First-principles data

## a-Si$_{3}$N$_{4}$ with 4.3 NH$_{2}$/nm² and 4.3 NH/nm², MoCl5 adsorbed on a full inhibitor layer of 2,2,6,6-tetramethyl-3,5-heptanedione (enol) (bound by Hthd + NH2* → C11H19O2* + NH3; 1.7 per nm²), in-plane cell area 1.16 nm²
r²SCAN+rVV10 results
remark: not checked against measurements; its electronic state is in doubt; one patch of a glass that a learned potential made; the slab has a lower form
molecular adsorption energy (negative if bound): -0.77 eV

## gaseous ZnH(tBu), name: (tert-butyl)hydridozinc
r²SCAN-D4//ωB97X-D3(BJ) results
remark: not checked against measurements
vertical ionization energy: 8.40 eV
adiabatic ionization energy: 7.76 eV

## (Mg, Ta)-codoped w-AlN with Mg on 16.7% and Ta on 8.33% of cation sites, σ = 0, single SQS configuration, Al$_{36}$Mg$_{8}$Ta$_{4}$N$_{48}$
DFT (r2SCAN) results
remark: the same calculation in r2SCAN+rVV10 missed its lab check
optical permittivity perpendicular to c: 4.55
optical permittivity along c: 4.80

## rearranged form of fluorinated monoclinic HfO2(-111), with F, after replacing 0.8 O per nm² by 2 F each, reaction O(surface) + 2 HF(g) → 2 F(surface) + H2O(g), 1.31 nm² cell
RPBE//r²SCAN+rVV10 results
remark: not checked against measurements; a rebuilt layer, which a real surface needn't reach
mean reaction energy (from zero up to this coverage): -1.08 eV

## thermal-mode ALD of Al$_{3}$Sc, step 1 ScCl$_{3}$, step 2 Al(CH$_{3}$)$_{2}$Cl, step 3 H$_{2}$, on the Al$_{3}$Sc(111) growth surface with both Al and Sc in the terminating layer, doses: 10 Pa for 2 s then 100 Pa for 10 s then 100 Pa for 10 s, with 5 s purges
a mean-field microkinetic model on optB88-vdW//rev-vdW-DF2 (worse than guessing on published processes) results
remark: this model missed its lab check; saturation is unsure, as dense layers rebuild the surface; no growth of Al3Sc, with solid C favoured; that may be false, as this functional puts deposition too far uphill
net Al growth per cycle (300 °C): 0.0057 atoms/nm²
net Sc growth per cycle (300 °C): 0.00 atoms/nm²

## H/Si(100)-(2×1) (1 H per dimer atom, then H → Cl at 3.4 nm⁻²), recoil ejection of SiCl from the surface, outward momentum normal to the surface imparted to the entire SiCl moiety, attached via 3 Si–Si bonds with its Si lying 1.96 Å beneath the topmost atom, 1.18 nm² simulation cell, 0 K
r²SCAN+rVV10 on r²SCAN geometries results
remark: the same calculation in r2SCAN missed its lab check on differences between elements' cohesive energies
frozen-atom removal energy (to take neutral SiCl far away with every atom frozen): 6.53 eV

## the aqueous cleavage of the Si-Ge bond of SiH2(GeH3)-GeH3 (a cluster model of SiGe) by water (helped by HF), 3 further explicit waters, etchant at 1 mol/L, direct path with no adduct
ωB97M-V/SMD//B3LYP-D4 results
remark: this method missed its lab check; ωB97M-V's barriers for Ge and SiGe are far above those from measured etch rates
Gibbs energy barrier at 25 °C (largest rise from the reactants or any minimum reached first): 124.2 kJ/mol
log10 of the Eyring rate per bond in s⁻¹ (25 °C, 1 mol/L of etchant): -9.0
log10 of the second-order Eyring rate constant per bond in L mol⁻¹ s⁻¹ (25 °C, dilute limit): -9.0

## bare Pt(111) slab, reaction [C6H15O3Si]* + MoO2Cl2 → Cl* + [C6H15O3Si]MoO2Cl* at a full inhibitor layer of trimethoxy(propyl)silane (bound by Si(nPr)(OMe)3 → SiC6H15O3* + ½ H2; 1.8 per nm²), surface cell area 1.67 nm², p = 10 Pa
transition-state theory on optB88-vdW//r²SCAN+rVV10 results
remark: not checked against measurements; from a constrained structure, not a true saddle; the top may be a constrained point on the way into the layer; with estimated vibrations
log10 of the rate constant of the reaction from the adsorbed state in s⁻¹ (400 °C): 10.5